Simulation summary

Crystal & Method & Shortest bond from adsorbate Zr to surface Si [Å] & Shortest bond from adsorbate Zr to surface Zr [Å] & Shortest bond from adsorbate C to surface Si [Å] & Longest C-H bond length within the adsorbate [Å] & Zr-N bond length within the adsorbate [Å] & Longest C-N bond length within the adsorbate [Å] \\
\hline
Zr(CH3NCH2) adsorbed on Si-terminated ZrSi2(021) (axes c < a < b) & rev-vdW-DF2 & 2.69 & 3.07 & 1.95 & 1.11 & 2.06 & 1.46 \\